First-principles data

| Compound | Space group | Theory | Density of states at the Fermi level [per eV per atom] |
|---|---|---|---|
| Zr5Pb3Sb | #193 | r²SCAN | 0.41 |
| LaMgNi2 | #62 | r²SCAN | 0.65 |
| Ba2Pt3AgGe4 | #115 | r²SCAN | 0.50 |
| V2WFe | #51 | r²SCAN | 0.69 |
| Sc5Sb2As | Pnma | r²SCAN | 0.73 |
| Ca3Cu2Ga9 | #71 | r²SCAN | 0.20 |
| W3Ir2N | #213 | r²SCAN | 0.72 |
| Ca2Ag3GaSn4 | #115 | r²SCAN | 0.22 |
| ZrTa4Mn5 | #123 | r²SCAN | 0.36 |
| La4IrSn2 | #12 | r²SCAN | 0.95 |
| Sc4CoTe | #11 | r²SCAN | 0.53 |
| BaPdSi | #198 | r²SCAN | 0.22 |
| Ag3O | #162 | r²SCAN | 0.14 |
| Sr2TlN | #63 | r2SCAN+rVV10 | 0.40 |
| MgRuRhGe | #216 | r²SCAN | 0.27 |
| NiTiSnSe3 | #11 | r2SCAN+rVV10 | 0.13 |
| ScZr2Ru | #71 | r²SCAN | 0.62 |
| SbTe5 | P2/m | r2SCAN+rVV10 | 0.46 |
| Co2NiSi | I-4m2 | r²SCAN | 0.73 |
| NbSn2 | P6222 | r²SCAN | 0.68 |
| Sc6As5S | #12 | r²SCAN | 0.18 |
| Ca2Mg3Ga2 | #12 | r²SCAN | 0.51 |
| WMo14Cr | P4/mmm | r²SCAN | 0.50 |
| Y2NiPt4Ga3 | #115 | r²SCAN | 0.47 |